We ran r²SCAN on intermetallic Pd₂AuSn (space group P4/mmm) and found that its atomic volume is 16.9 Å3/atom.